DFT results

amorphous multicomponent oxide with In, Ga and Zn cations in a mole ratio of 3:2:1, O atom (bonded to 1 In, 2 Ga and 1 Zn; 2.46 Å from the defect) at an O vacancy holding one H (charge -1; as H on metal; the missing O was bonded to 2 In, 1 Ga and 1 Zn; nearest metals Ga at 1.9 Å, Zn at 2.1 Å, In at 2.2 Å, In at 2.4 Å and In at 3.6 Å); HSE06 on r2SCAN geometries (remark: such values missed their lab check; a learned potential made the glass; it may ionize in a larger cell; metals trap two of the electrons, and in HSE06 such forms are almost never as stable as charge +1); ¹⁷O quadrupole coupling C_Q (eQV_zz/h) -2.35 MHz
amorphous In-Ga oxide (In:Ga = 1:2), O atom (bonded to 1 In and 2 Ga; 3.48 Å from the defect) at an O vacancy (charge +2; the missing O was bonded to 2 In and 1 Ga; nearest metals In at 1.6 Å, Ga at 2.6 Å, In at 2.6 Å, Ga at 3.1 Å and Ga at 3.6 Å); HSE06 on r2SCAN geometries (remark: such values missed their lab check; a learned potential made the glass; includes a lasting rearrangement of the glass); ¹⁷O quadrupole coupling C_Q (eQV_zz/h) 5.54 MHz
amorphous In-Ga-Zn oxide (In:Ga:Zn = 2:3:1), O atom (bonded to 1 In and 2 Ga; 2.74 Å from the defect) (the lower in coupling of 2 such) at interstitial H (charge -1; as H on metal; nearest metals In at 1.9 Å, In at 2.0 Å, Ga at 3.0 Å, Ga at 3.2 Å and In at 3.4 Å); DFT (r2SCAN) (remark: such values missed their lab check; a learned potential made the glass; the structure isn't a minimum in HSE06; usually not the lowest form at this charge); ¹⁷O quadrupole coupling C_Q (eQV_zz/h) 3.74 MHz; asymmetry parameter η of the electric field gradient tensor 0.55
amorphous gallium zinc oxide with an atomic Ga:Zn ratio of 1:1, O atom (bonded to 2 Ga and 2 Zn; 2.96 Å from the defect) at an O vacancy holding one H (charge +1; as H on metal; the missing O was bonded to 2 Ga and 1 Zn; nearest metals Ga at 1.8 Å, Zn at 2.0 Å, Ga at 3.1 Å, Ga at 3.5 Å and Zn at 3.6 Å); LAK on r2SCAN geometries (remark: such values missed their lab check; a learned potential made the glass); ¹⁷O quadrupole coupling C_Q (eQV_zz/h) -3.83 MHz
amorphous In-Ga-Zn oxide (In:Ga:Zn = 2:1:3), O atom (bonded to 3 In; 3.17 Å from the defect) at an O vacancy holding one H (charge +1; as H on metal; the missing O was bonded to 2 In and 2 Zn; nearest metals Zn at 2.0 Å, In at 2.1 Å, In at 2.4 Å, Zn at 2.5 Å and Zn at 3.5 Å); HSE06 on r2SCAN geometries (remark: such values missed their lab check; a learned potential made the glass); ¹⁷O quadrupole coupling C_Q (eQV_zz/h) 5.61 MHz
amorphous In-Zn oxide (In:Zn = 2:1), O atom (bonded to 1 In and 2 Zn; to 2 In and 2 Zn without the defect; 3.39 Å from the defect) at an O vacancy holding two H (charge +2; as one H on metal and a hydroxyl; the missing O was bonded to 1 In and 2 Zn; nearest metals Zn at 1.7 Å, In at 2.1 Å, Zn at 2.5 Å, In at 3.4 Å and In at 3.5 Å); HSE06 on r2SCAN geometries (remark: such values missed their lab check; a learned potential made the glass); ¹⁷O quadrupole coupling C_Q (eQV_zz/h) 4.97 MHz
amorphous multicomponent oxide with In, Ga and Zn cations in a mole ratio of 3:1:1, O atom (bonded to 1 In, 1 Ga and 1 Zn; 3.93 Å from the defect) at interstitial H (charge -1; as a hydroxyl; nearest metals Ga at 2.4 Å, Zn at 2.5 Å, In at 2.6 Å, In at 2.8 Å and In at 2.9 Å); DFT (r2SCAN) (remark: such values missed their lab check; a learned potential made the glass; it may ionize in a larger cell; metals trap two of the electrons, and in HSE06 such forms are almost never as stable as charge +1; includes a lasting rearrangement of the glass); ¹⁷O quadrupole coupling C_Q (eQV_zz/h) -3.76 MHz; asymmetry parameter η of the electric field gradient tensor 0.57
amorphous multicomponent oxide with In, Ga and Zn cations in a mole ratio of 2:1:2, O atom (bonded to 3 In and 1 Zn; 3.31 Å from the defect) at an O vacancy holding one H (charge -1; as H on metal; the missing O was bonded to 1 Ga and 3 Zn; nearest metals Zn at 1.7 Å, Ga at 2.1 Å, Zn at 2.5 Å, Zn at 2.8 Å and In at 2.8 Å); HSE06 on r2SCAN geometries (remark: such values missed their lab check; a learned potential made the glass; it may ionize in a larger cell; metals trap two of the electrons, and in HSE06 such forms are almost never as stable as charge +1); ¹⁷O quadrupole coupling C_Q (eQV_zz/h) -2.74 MHz
amorphous In-Ga-Zn oxide (In:Ga:Zn = 5:1:6), O atom (bonded to 1 In, 1 Ga and 1 Zn; 3.06 Å from the defect) at interstitial H (charge -1; as a hydroxyl; nearest metals Zn at 2.6 Å, In at 2.7 Å, Ga at 2.8 Å, Zn at 2.8 Å and In at 2.8 Å); DFT (r2SCAN) (remark: such values missed their lab check; a learned potential made the glass; it may ionize in a larger cell; metals trap two of the electrons, and in HSE06 such forms are almost never as stable as charge +1); ¹⁷O quadrupole coupling C_Q (eQV_zz/h) 4.24 MHz; asymmetry parameter η of the electric field gradient tensor 0.64
amorphous In-Ga oxide (In:Ga = 1:1), O atom (bonded to 2 In and 2 Ga; 2.67 Å from the defect) at an O vacancy holding two H (charge 0; as two H on metals; the missing O was bonded to 3 Ga; nearest metals Ga at 1.6 Å, Ga at 2.1 Å, Ga at 2.4 Å, In at 3.3 Å and Ga at 3.4 Å); DFT (r2SCAN) (remark: such values missed their lab check; a learned potential made the glass; includes a lasting rearrangement of the glass); ¹⁷O quadrupole coupling C_Q (eQV_zz/h) 2.86 MHz; asymmetry parameter η of the electric field gradient tensor 0.23
low-density amorphous InGaZnO4 (4.75 g/cm³), O atom (bonded to 1 In, 1 Ga and 1 Zn; 3.28 Å from the defect) at an O vacancy (charge +2; the missing O was bonded to 2 Ga and 2 Zn; nearest metals Ga at 1.7 Å, Zn at 2.1 Å, Ga at 2.5 Å, Zn at 2.7 Å and Ga at 3.1 Å); HSE06 on r2SCAN geometries (remark: such values missed their lab check; a learned potential made the glass; includes a lasting rearrangement of the glass); ¹⁷O quadrupole coupling C_Q (eQV_zz/h) 4.85 MHz
amorphous In2O3, O atom (bonded to 4 In at 2.13 to 2.29 Å) (the higher in coupling of 2 such), melt-quench model no. 7, without defects; HSE06 on r2SCAN geometries (remark: such values missed their lab check; a learned potential made the glass; the sign means little, as η is near 1); ¹⁷O quadrupole coupling C_Q (eQV_zz/h) -2.12 MHz
amorphous In-Ga oxide (In:Ga = 1:5), O atom (bonded to 1 In and 2 Ga at 1.83 to 2.12 Å), defect-free, quenched sample 6; DFT (r2SCAN) (remark: such values missed their lab check; a learned potential made the glass); ¹⁷O quadrupole coupling C_Q (eQV_zz/h) 4.40 MHz; asymmetry parameter η of the electric field gradient tensor 0.56
amorphous indium zinc oxide with an atomic In:Zn ratio of 1:5, O atom (bonded to 2 In and 2 Zn; 2.67 Å from the defect) at an O vacancy holding one H (charge -1; as H on metal; the missing O was bonded to 2 In and 2 Zn; nearest metals Zn at 1.8 Å, Zn at 2.0 Å, In at 2.3 Å, In at 2.7 Å and Zn at 3.4 Å); HSE06 on r2SCAN geometries (remark: such values missed their lab check; a learned potential made the glass; it may ionize in a larger cell; metals trap two of the electrons, and in HSE06 such forms are almost never as stable as charge +1; the sign means little, as η is near 1); ¹⁷O quadrupole coupling C_Q (eQV_zz/h) -2.12 MHz
amorphous gallium zinc oxide with an atomic Ga:Zn ratio of 5:1, O atom (bonded to 3 Ga; 2.63 Å from the defect) at an O vacancy holding one H (charge +1; as H on metal; the missing O was bonded to 3 Ga; nearest metals Ga at 1.7 Å, Ga at 1.8 Å, Ga at 2.6 Å, Ga at 3.3 Å and Ga at 3.4 Å); DFT (r2SCAN) (remark: such values missed their lab check; a learned potential made the glass; includes a lasting rearrangement of the glass); ¹⁷O quadrupole coupling C_Q (eQV_zz/h) 5.71 MHz; asymmetry parameter η of the electric field gradient tensor 0.40
amorphous multicomponent oxide with In, Ga and Zn cations in a mole ratio of 1:4:1, O atom (bonded to 1 In and 2 Ga; 3.32 Å from the defect) at interstitial H (charge -1; as a hydroxyl; nearest metals Ga at 2.2 Å, Ga at 2.7 Å, Ga at 2.7 Å, Ga at 2.8 Å and In at 3.0 Å); DFT (r2SCAN) (remark: such values missed their lab check; a learned potential made the glass; metals trap two of the electrons, and in HSE06 such forms are almost never as stable as charge +1; includes a lasting rearrangement of the glass); ¹⁷O quadrupole coupling C_Q (eQV_zz/h) 4.97 MHz; asymmetry parameter η of the electric field gradient tensor 0.72
amorphous In-Ga-Zn oxide (In:Ga:Zn = 1:3:6), O atom (bonded to 1 Ga and 2 Zn; 3.35 Å from the defect) at an O vacancy holding one H (charge +1; as H on metal; the missing O was bonded to 4 Zn; nearest metals Zn at 2.0 Å, Zn at 2.0 Å, Zn at 2.9 Å, Zn at 2.9 Å and Zn at 3.3 Å); DFT (r2SCAN) (remark: such values missed their lab check; a learned potential made the glass; the sign means little, as η is near 1); ¹⁷O quadrupole coupling C_Q (eQV_zz/h) 2.50 MHz; asymmetry parameter η of the electric field gradient tensor 0.99
amorphous multicomponent oxide with In, Ga and Zn cations in a mole ratio of 10:1:1, O atom (bonded to 2 In, 1 Ga and 1 Zn; to 1 In, 1 Ga and 1 Zn without the defect; 2.48 Å from the defect) at interstitial H (charge -1; as H on metal; nearest metals Zn at 1.9 Å, Ga at 2.0 Å, In at 2.1 Å, In at 3.1 Å and In at 3.1 Å); HSE06 on r2SCAN geometries (remark: such values missed their lab check; a learned potential made the glass; usually not the lowest form at this charge); ¹⁷O quadrupole coupling C_Q (eQV_zz/h) -4.43 MHz
amorphous indium gallium oxide with an atomic In:Ga ratio of 3:1, O atom (bonded to 4 In; 2.66 Å from the defect) at interstitial H (charge -1; as H on metal; nearest metals In at 1.9 Å, In at 1.9 Å, In at 2.4 Å, In at 3.1 Å and In at 3.2 Å); DFT (r2SCAN) (remark: such values missed their lab check; a learned potential made the glass; usually not the lowest form at this charge; the sign means little, as η is near 1); ¹⁷O quadrupole coupling C_Q (eQV_zz/h) -1.72 MHz; asymmetry parameter η of the electric field gradient tensor 0.94
amorphous indium zinc oxide with an atomic In:Zn ratio of 1:2, O atom (bonded to 3 In and 1 Zn at 1.95 to 2.59 Å), melt-quench model no. 4, without defects; HSE06 on r2SCAN geometries (remark: such values missed their lab check; a learned potential made the glass); ¹⁷O quadrupole coupling C_Q (eQV_zz/h) 4.16 MHz
amorphous multicomponent oxide with In, Ga and Zn cations in a mole ratio of 2:1:1, O atom (bonded to 1 In, 1 Ga and 1 Zn; 3.07 Å from the defect) at an O vacancy (charge +2; the missing O was bonded to 1 In, 2 Ga and 1 Zn; nearest metals In at 1.9 Å, Ga at 2.2 Å, Zn at 2.2 Å, Ga at 2.3 Å and Zn at 2.9 Å); HSE06 on r2SCAN geometries (remark: such values missed their lab check; a learned potential made the glass); ¹⁷O quadrupole coupling C_Q (eQV_zz/h) -3.03 MHz
amorphous Ga-Zn oxide (Ga:Zn = 2:1), O atom (bonded to 3 Ga and 1 Zn; 3.24 Å from the defect) at an O vacancy (charge +2; the missing O was bonded to 2 Ga and 1 Zn; nearest metals Zn at 2.4 Å, Ga at 2.5 Å, Ga at 2.8 Å, Ga at 2.9 Å and Zn at 3.3 Å); LAK on r2SCAN geometries (remark: such values missed their lab check; a learned potential made the glass); ¹⁷O quadrupole coupling C_Q (eQV_zz/h) 3.86 MHz
amorphous indium gallium oxide with an atomic In:Ga ratio of 2:1, O atom (bonded to 3 In and 1 Ga; 2.78 Å from the defect) at interstitial H (charge -1; as a hydroxyl; nearest metals In at 2.6 Å, In at 2.6 Å, In at 2.6 Å, Ga at 2.8 Å and In at 2.9 Å); HSE06 on r2SCAN geometries (remark: such values missed their lab check; a learned potential made the glass; it may ionize in a larger cell; metals trap two of the electrons, and in HSE06 such forms are almost never as stable as charge +1); ¹⁷O quadrupole coupling C_Q (eQV_zz/h) 1.58 MHz
amorphous multicomponent oxide with In, Ga and Zn cations in a mole ratio of 1:2:1, O atom (bonded to 1 In, 1 Ga and 1 Zn; 3.16 Å from the defect) at interstitial H (charge +1; as a hydroxyl; nearest metals Zn at 2.2 Å, Zn at 2.6 Å, Ga at 2.7 Å, Ga at 2.8 Å and In at 2.9 Å); HSE06 on r2SCAN geometries (remark: such values missed their lab check; a learned potential made the glass); ¹⁷O quadrupole coupling C_Q (eQV_zz/h) 4.55 MHz